Relaxed structures from a DFT study of these cases:
- MoCl5 adsorbed on a full inhibitor layer of (dimethylamino)trimethylsilane (bound by SiMe3(NMe2) + H* → SiC3H9* + C2H7N; 2.8 per nm²) on hydroxylated wurtzite ZnO(0001), with 5.6 bridging OH per nm²
- the reaction MoCl5 → MoCl4* + Cl* at a full inhibitor layer of (dimethylamino)trimethylsilane (bound by SiMe3(NMe2) + H* → SiC3H9* + C2H7N; 2.8 per nm²) on hydroxylated wurtzite ZnO(0001), with 5.6 bridging OH per nm²
- the reaction O-[C3H9Si]* + MoCl5 → O-MoCl4* + [C3H9Si]Cl at a full inhibitor layer of (dimethylamino)trimethylsilane (bound by SiMe3(NMe2) + H* → SiC3H9* + C2H7N; 2.8 per nm²) on hydroxylated wurtzite ZnO(0001), with 5.6 bridging OH per nm²
- MoCl5 adsorbed on a full inhibitor layer of (dimethylamino)trimethylsilane (bound by SiMe3(NMe2) + H* → SiC3H9* + C2H7N; 2.8 per nm²), less one molecule per cell, on hydroxylated wurtzite ZnO(0001), with 5.6 bridging OH per nm²
- the reaction MoCl5 → MoCl4* + Cl* at a full inhibitor layer of (dimethylamino)trimethylsilane (bound by SiMe3(NMe2) + H* → SiC3H9* + C2H7N; 2.8 per nm²), less one molecule per cell, on hydroxylated wurtzite ZnO(0001), with 5.6 bridging OH per nm²
- the reaction O-[C3H9Si]* + MoCl5 → O-MoCl4* + [C3H9Si]Cl at a full inhibitor layer of (dimethylamino)trimethylsilane (bound by SiMe3(NMe2) + H* → SiC3H9* + C2H7N; 2.8 per nm²), less one molecule per cell, on hydroxylated wurtzite ZnO(0001), with 5.6 bridging OH per nm²

They can include metastable forms and reference structures, such as a clean host or a free molecule. Learned potentials proposed many of the starting structures, and made any amorphous part.

A slab (C9H40O72Si3Zn64), relaxed in r2SCAN+rVV10 with the first 72 atoms held:
188
Lattice="12.9027 0 0 -6.4513 11.174 0 0 0 27.5" pbc="T T F"
H -0.041 1.796 6
H 6.411 1.796 6
H -1.653 4.59 6
H 4.798 4.59 6
H -3.266 7.383 6
H 3.185 7.383 6
H -4.879 10.177 6
H 1.572 10.177 6
O -0.044 1.796 6.964
O 3.194 1.811 6.997
O 6.407 1.796 6.964
O 9.645 1.811 6.997
O -1.657 4.589 6.964
O 1.581 4.605 6.997
O 4.794 4.589 6.964
O 8.033 4.605 6.997
O -3.27 7.383 6.964
O -0.032 7.398 6.997
O 3.182 7.383 6.964
O 6.42 7.398 6.997
O -4.883 10.176 6.964
O -1.644 10.192 6.997
O 1.569 10.176 6.964
O 4.807 10.192 6.997
Zn 4.696 0.817 7.592
Zn 11.148 0.817 7.592
Zn 1.662 0.919 7.625
Zn 8.113 0.919 7.625
Zn 3.084 3.61 7.592
Zn 9.535 3.61 7.592
Zn 0.049 3.712 7.625
Zn 6.5 3.712 7.625
Zn 1.471 6.404 7.592
Zn 7.922 6.404 7.592
Zn -1.564 6.506 7.625
Zn 4.887 6.506 7.625
Zn -0.142 9.197 7.592
Zn 6.309 9.197 7.592
Zn -3.177 9.299 7.625
Zn 3.275 9.299 7.625
O 1.54 0.836 9.559
O 7.991 0.836 9.559
O 4.808 0.884 9.586
O 11.26 0.884 9.586
O -0.073 3.629 9.559
O 6.379 3.629 9.559
O 3.196 3.677 9.586
O 9.647 3.677 9.586
O -1.686 6.423 9.559
O 4.766 6.423 9.559
O 1.583 6.471 9.586
O 8.034 6.471 9.586
O -3.298 9.216 9.559
O 3.153 9.216 9.559
O -0.03 9.264 9.586
O 6.421 9.264 9.586
Zn 3.163 1.796 10.166
Zn 9.615 1.796 10.166
Zn 1.551 4.59 10.166
Zn 8.002 4.59 10.166
Zn -0.062 7.383 10.166
Zn 6.389 7.383 10.166
Zn -1.675 10.177 10.166
Zn 4.776 10.177 10.166
Zn -0.034 1.787 10.272
Zn 6.417 1.787 10.272
Zn -1.647 4.58 10.272
Zn 4.804 4.58 10.272
Zn -3.26 7.374 10.272
Zn 3.191 7.374 10.272
Zn -4.873 10.168 10.272
Zn 1.578 10.168 10.272
O 3.149 1.763 12.11
O 9.599 1.766 12.146
O 1.503 4.563 12.136
O -0.074 7.346 12.121
O 6.355 7.364 12.122
O -1.731 10.125 12.136
O 4.735 10.142 12.127
O -0.053 1.811 12.235
O 6.435 1.82 12.231
O -1.626 4.58 12.227
O 4.831 4.559 12.202
O 7.96 4.593 12.163
O 3.184 7.424 12.198
O -4.849 10.186 12.237
O 1.576 10.207 12.218
O -3.261 7.376 12.272
Zn 4.787 0.843 12.676
Zn 3.156 3.649 12.666
Zn 9.606 3.651 12.693
Zn 1.572 6.444 12.735
Zn -0.061 9.23 12.676
Zn 6.371 9.243 12.695
Zn 11.22 0.819 12.768
Zn 4.754 6.428 12.834
Zn 7.957 6.462 12.775
Zn 1.565 0.894 12.873
Zn 8.019 0.868 12.948
Zn -1.621 6.428 12.901
Zn -0.041 3.65 12.979
Zn 6.403 3.653 12.979
Zn -3.282 9.232 12.96
Zn 3.161 9.255 12.963
O 4.767 0.793 14.603
O 3.144 3.605 14.581
O 9.58 3.667 14.632
O -0.111 9.192 14.598
O 6.445 9.229 14.622
O 11.218 0.733 14.711
O 1.622 6.443 14.658
O 4.726 6.341 14.755
O 7.88 6.543 14.762
O 8.023 0.917 14.939
O 1.601 0.959 14.851
O -1.558 6.419 14.897
O 3.107 9.296 14.917
O -0.016 3.654 15.002
O 6.415 3.667 15.008
O -3.309 9.208 15.078
Zn 3.278 1.828 15.29
Zn 9.71 1.822 15.281
Zn 1.67 4.631 15.328
Zn 8.064 4.665 15.337
Zn 0.095 7.406 15.319
Zn 6.211 7.427 15.306
Zn -1.593 10.178 15.337
Zn -3.286 7.222 15.387
Zn -5.008 10.256 15.385
Zn 4.629 4.507 15.51
Zn 1.405 10.102 15.531
Zn 4.862 10.058 15.516
Zn -0.186 1.699 15.559
Zn 6.257 1.699 15.564
Zn -1.781 4.479 15.583
Zn 3.16 7.355 15.676
O 3.075 5.338 16.69
O 9.492 5.521 16.66
O 4.901 8.233 16.706
O -0.185 10.961 16.662
O 6.458 11.034 16.706
O 4.551 2.482 16.785
O 10.988 2.61 16.774
O 1.277 8.157 16.825
H 3.023 5.121 17.624
H 9.403 5.481 17.616
H -0.218 10.786 17.606
H 4.998 8.212 17.662
H 6.477 10.928 17.661
H 2.37 0.523 17.843
H 8.89 0.542 17.774
H -2.567 10.788 17.841
H 0.613 5.311 17.895
H 3.994 10.894 17.941
H -0.904 6.215 17.954
Si 4.259 2.047 18.331
Si 10.675 2.192 18.324
C 3.334 0.408 18.354
C 9.819 0.516 18.358
C 0.079 6.103 18.429
Si 1.023 7.733 18.376
H 8.612 3.573 18.551
H 2.205 3.426 18.678
H 6.637 1.396 18.799
H 3.337 6.915 18.831
H -0.999 9.145 18.821
H 0.119 1.521 18.901
C 9.513 3.413 19.15
C 3.142 3.27 19.219
C 5.856 1.965 19.31
C -0.653 2.158 19.338
H 10.006 4.377 19.309
C 2.64 7.601 19.317
C -0.028 8.988 19.301
H 3.124 0.064 19.371
H 9.548 0.224 19.377
H -0.236 3.166 19.404
H 3.629 4.239 19.368
H 3.116 8.585 19.358
H 0.479 9.955 19.385
H 6.245 2.976 19.466
H -0.091 5.756 19.453
H 9.191 3.048 20.129
H 2.876 2.893 20.211
H 5.707 1.518 20.297
H 2.486 7.263 20.346
H -0.227 8.646 20.322
H -0.836 1.812 20.36

A slab (C9Cl5H40MoO72Si3Zn64, net moment 1 μB), relaxed in r2SCAN+rVV10 with the first 72 atoms held:
194
Lattice="12.9027 0 0 -6.4513 11.174 0 0 0 27.5" pbc="T T F"
H -0.041 1.796 6
H 6.411 1.796 6
H -1.653 4.59 6
H 4.798 4.59 6
H -3.266 7.383 6
H 3.185 7.383 6
H -4.879 10.177 6
H 1.572 10.177 6
O -0.044 1.796 6.964
O 3.194 1.811 6.997
O 6.407 1.796 6.964
O 9.645 1.811 6.997
O -1.657 4.589 6.964
O 1.581 4.605 6.997
O 4.794 4.589 6.964
O 8.033 4.605 6.997
O -3.27 7.383 6.964
O -0.032 7.398 6.997
O 3.182 7.383 6.964
O 6.42 7.398 6.997
O -4.883 10.176 6.964
O -1.644 10.192 6.997
O 1.569 10.176 6.964
O 4.807 10.192 6.997
Zn 4.696 0.817 7.592
Zn 11.148 0.817 7.592
Zn 1.662 0.919 7.625
Zn 8.113 0.919 7.625
Zn 3.084 3.61 7.592
Zn 9.535 3.61 7.592
Zn 0.049 3.712 7.625
Zn 6.5 3.712 7.625
Zn 1.471 6.404 7.592
Zn 7.922 6.404 7.592
Zn -1.564 6.506 7.625
Zn 4.887 6.506 7.625
Zn -0.142 9.197 7.592
Zn 6.309 9.197 7.592
Zn -3.177 9.299 7.625
Zn 3.275 9.299 7.625
O 1.54 0.836 9.559
O 7.991 0.836 9.559
O 4.808 0.884 9.586
O 11.26 0.884 9.586
O -0.073 3.629 9.559
O 6.379 3.629 9.559
O 3.196 3.677 9.586
O 9.647 3.677 9.586
O -1.686 6.423 9.559
O 4.766 6.423 9.559
O 1.583 6.471 9.586
O 8.034 6.471 9.586
O -3.298 9.216 9.559
O 3.153 9.216 9.559
O -0.03 9.264 9.586
O 6.421 9.264 9.586
Zn 3.163 1.796 10.166
Zn 9.615 1.796 10.166
Zn 1.551 4.59 10.166
Zn 8.002 4.59 10.166
Zn -0.062 7.383 10.166
Zn 6.389 7.383 10.166
Zn -1.675 10.177 10.166
Zn 4.776 10.177 10.166
Zn -0.034 1.787 10.272
Zn 6.417 1.787 10.272
Zn -1.647 4.58 10.272
Zn 4.804 4.58 10.272
Zn -3.26 7.374 10.272
Zn 3.191 7.374 10.272
Zn -4.873 10.168 10.272
Zn 1.578 10.168 10.272
O 3.099 1.752 12.134
O 1.505 4.563 12.122
O -0.065 7.384 12.095
O -1.704 10.159 12.11
O 6.438 1.781 12.222
O 9.594 1.802 12.156
O -1.663 4.585 12.222
O 4.799 4.565 12.206
O 7.96 4.578 12.166
O -3.278 7.375 12.215
O 3.211 7.385 12.204
O 6.381 7.35 12.16
O 4.765 10.128 12.159
O 1.617 10.219 12.212
O -0.027 1.82 12.251
O -4.871 10.188 12.265
Zn 11.216 0.849 12.692
Zn 4.764 0.864 12.69
Zn 3.142 3.638 12.701
Zn 1.551 6.444 12.682
Zn -0.045 9.261 12.656
Zn 9.59 3.671 12.796
Zn 8.003 6.437 12.817
Zn -1.635 6.465 12.843
Zn 6.395 9.209 12.767
Zn 6.384 3.629 12.927
Zn -0.061 3.693 12.932
Zn 4.785 6.412 12.893
Zn -3.238 9.219 12.886
Zn 3.152 9.216 12.915
Zn 1.548 0.87 12.962
Zn 8.033 0.873 12.977
O 4.694 0.846 14.612
O 11.252 0.79 14.645
O 3.076 3.604 14.62
O 1.541 6.447 14.596
O -0.048 9.284 14.562
O 9.573 3.713 14.765
O 4.771 6.383 14.844
O -1.53 6.529 14.759
O 8.019 6.477 14.8
O 6.428 9.2 14.77
O 6.338 3.593 14.895
O -0.062 3.751 14.947
O -3.176 9.205 14.871
O 3.133 9.18 14.905
O 8.093 0.892 14.964
O 1.486 0.856 15.06
Zn 4.765 10.136 15.214
Zn 1.63 4.669 15.332
Zn 6.366 7.322 15.348
Zn 0.053 7.483 15.294
Zn -1.561 10.219 15.303
Zn 3.215 1.832 15.37
Zn 9.735 1.855 15.373
Zn 7.954 4.602 15.383
Zn -4.846 10.075 15.384
Zn -0.222 1.858 15.463
Zn 3.059 7.267 15.539
Zn 6.24 1.7 15.567
Zn 4.619 4.455 15.612
Zn -1.745 4.652 15.589
Zn -3.203 7.26 15.594
Zn 1.422 10.104 15.589
O -0.216 11.058 16.639
O 3.037 5.462 16.652
O 11.156 2.398 16.782
O 4.493 2.613 16.793
O 1.258 8.269 16.754
O -2.663 5.81 16.879
O 5.188 10.071 17.227
O 5.886 7.418 17.415
Cl -4.436 8.657 17.442
H 5.476 9.182 17.507
H 2.979 5.386 17.609
H -0.316 10.966 17.591
H 9.412 0.101 17.734
H 2.309 0.656 17.699
Cl 7.258 4.822 17.658
H -3.168 5.542 17.652
H -2.618 10.953 17.842
H 0.796 5.466 17.949
H 4.683 10.442 17.959
H -0.765 6.273 18.139
C 3.228 0.571 18.292
H 8.565 1.466 18.42
Si 10.94 2.068 18.381
Si 4.137 2.208 18.352
Si 1.062 7.922 18.352
H 0.068 0.572 18.52
C 9.479 0.869 18.515
H 2.07 3.581 18.539
C 0.265 6.238 18.513
H 3.481 7.394 18.664
H -1.055 9.196 18.73
Mo 6.842 7.095 18.833
H 6.419 1.411 18.962
C -0.376 1.386 19.096
H 0.357 2.196 19.148
C 2.971 3.442 19.142
H 9.464 3.915 19.128
C 2.732 7.994 19.187
H 3.102 9.023 19.216
C -0.078 9.131 19.22
H 2.919 0.212 19.277
H -1.736 4.376 19.263
H 3.446 4.413 19.303
H 0.355 10.133 19.3
C 5.662 2.054 19.416
C 10.46 3.553 19.387
H 9.423 0.369 19.487
H 6.123 3.027 19.592
H 0.226 5.913 19.557
Cl 8.862 6.671 19.898
H -0.517 1.022 20.117
H 2.651 3.081 20.124
Cl 6.361 8.992 20.051
Cl 5.525 5.861 20.232
H 2.699 7.641 20.221
H -0.266 8.789 20.242
H 5.404 1.622 20.387
H 10.439 3.294 20.45

A slab (C6Cl4H31MoO72Si2Zn64, net moment 1 μB), relaxed in r2SCAN+rVV10 with the first 72 atoms held:
180
Lattice="12.9027 0 0 -6.4513 11.174 0 0 0 27.5" pbc="T T F"
H -0.041 1.796 6
H 6.411 1.796 6
H -1.653 4.59 6
H 4.798 4.59 6
H -3.266 7.383 6
H 3.185 7.383 6
H -4.879 10.177 6
H 1.572 10.177 6
O -0.044 1.796 6.964
O 3.194 1.811 6.997
O 6.407 1.796 6.964
O 9.645 1.811 6.997
O -1.657 4.589 6.964
O 1.581 4.605 6.997
O 4.794 4.589 6.964
O 8.033 4.605 6.997
O -3.27 7.383 6.964
O -0.032 7.398 6.997
O 3.182 7.383 6.964
O 6.42 7.398 6.997
O -4.883 10.176 6.964
O -1.644 10.192 6.997
O 1.569 10.176 6.964
O 4.807 10.192 6.997
Zn 4.696 0.817 7.592
Zn 11.148 0.817 7.592
Zn 1.662 0.919 7.625
Zn 8.113 0.919 7.625
Zn 3.084 3.61 7.592
Zn 9.535 3.61 7.592
Zn 0.049 3.712 7.625
Zn 6.5 3.712 7.625
Zn 1.471 6.404 7.592
Zn 7.922 6.404 7.592
Zn -1.564 6.506 7.625
Zn 4.887 6.506 7.625
Zn -0.142 9.197 7.592
Zn 6.309 9.197 7.592
Zn -3.177 9.299 7.625
Zn 3.275 9.299 7.625
O 1.54 0.836 9.559
O 7.991 0.836 9.559
O 4.808 0.884 9.586
O 11.26 0.884 9.586
O -0.073 3.629 9.559
O 6.379 3.629 9.559
O 3.196 3.677 9.586
O 9.647 3.677 9.586
O -1.686 6.423 9.559
O 4.766 6.423 9.559
O 1.583 6.471 9.586
O 8.034 6.471 9.586
O -3.298 9.216 9.559
O 3.153 9.216 9.559
O -0.03 9.264 9.586
O 6.421 9.264 9.586
Zn 3.163 1.796 10.166
Zn 9.615 1.796 10.166
Zn 1.551 4.59 10.166
Zn 8.002 4.59 10.166
Zn -0.062 7.383 10.166
Zn 6.389 7.383 10.166
Zn -1.675 10.177 10.166
Zn 4.776 10.177 10.166
Zn -0.034 1.787 10.272
Zn 6.417 1.787 10.272
Zn -1.647 4.58 10.272
Zn 4.804 4.58 10.272
Zn -3.26 7.374 10.272
Zn 3.191 7.374 10.272
Zn -4.873 10.168 10.272
Zn 1.578 10.168 10.272
O 3.129 1.772 12.119
O 1.538 4.567 12.126
O -0.094 7.328 12.125
O 6.344 7.38 12.113
O -1.707 10.149 12.109
O 4.721 10.167 12.141
O 6.414 1.847 12.212
O 9.616 1.782 12.189
O 4.826 4.602 12.224
O 7.984 4.576 12.161
O -3.262 7.354 12.222
O 3.2 7.391 12.199
O -4.847 10.156 12.225
O 1.553 10.205 12.19
O -0.03 1.768 12.292
O -1.643 4.603 12.253
Zn 4.781 0.854 12.672
Zn 3.18 3.651 12.702
Zn 1.566 6.454 12.738
Zn -0.072 9.215 12.673
Zn 6.365 9.234 12.714
Zn 11.211 0.813 12.812
Zn 9.6 3.672 12.773
Zn 7.954 6.467 12.773
Zn 1.621 0.816 12.897
Zn 7.976 0.863 12.882
Zn -0.024 3.676 12.868
Zn 4.793 6.468 12.944
Zn -3.239 9.198 12.9
Zn 3.124 9.229 12.889
Zn 6.408 3.68 12.976
Zn -1.664 6.478 12.961
O 4.749 0.819 14.584
O 3.139 3.585 14.63
O -0.107 9.18 14.582
O 6.359 9.378 14.631
O 1.576 6.438 14.653
O 7.84 6.538 14.683
O 9.645 3.653 14.772
O 2.996 9.291 14.818
O 11.234 0.801 14.875
O 7.949 0.889 14.851
O -0.004 3.658 14.903
O 4.79 6.456 14.877
O -3.168 9.18 14.875
O 1.657 0.782 14.955
O 6.419 3.678 14.98
O -1.656 6.497 14.975
Zn -0.001 1.74 15.201
Zn 9.583 1.779 15.199
Zn 0.059 7.413 15.348
Zn -1.577 10.196 15.299
Zn 3.299 1.815 15.383
Zn -1.695 4.617 15.404
Zn 1.682 4.654 15.352
Zn 8.013 4.713 15.427
Zn -4.872 10.011 15.395
Zn 4.69 10.018 15.388
Zn 4.653 4.571 15.485
Zn 6.317 7.564 15.535
Zn 1.359 10.101 15.527
Zn 6.23 1.715 15.567
Zn -3.499 7.31 15.662
Zn 3.111 7.377 15.748
O -0.194 10.982 16.633
O 3.05 5.374 16.689
O 4.732 8.479 16.739
O 7.889 8.478 16.712
O 4.632 2.451 16.782
O 9.003 5.669 16.832
O 1.307 8.133 16.808
O 0.025 1.524 17.37
H 2.946 5.295 17.641
H 9.469 5.274 17.572
H -0.271 10.95 17.59
Cl 9.525 1.794 17.741
H 7.842 8.492 17.671
H 4.807 8.667 17.68
Cl -1.23 4.268 17.849
H -1.457 7.231 17.918
H -1.478 8.998 17.926
H 5.173 5.246 18.19
H 6.644 4.275 18.252
Si 4.671 2.781 18.387
H 2.253 3.439 18.39
C -1.055 8.118 18.423
Si 0.828 8.12 18.376
Mo 11.757 1.921 18.509
C 5.631 4.371 18.661
H 1.502 10.519 18.703
H 1.079 5.67 18.834
C 2.92 2.866 19.04
H 6.61 1.358 19.073
H 2.506 1.855 19.105
H 5.08 0.47 19.249
C 1.433 6.599 19.288
H 2.528 6.581 19.325
C 1.518 9.599 19.292
C 5.559 1.448 19.362
H -1.44 8.101 19.446
Cl 4.988 11.004 19.45
H 2.563 9.421 19.553
H 5.739 4.592 19.727
H 2.86 3.302 20.041
H 0.977 9.79 20.223
H 1.079 6.605 20.322
H 5.542 1.686 20.429
Cl -0.344 2.681 20.494
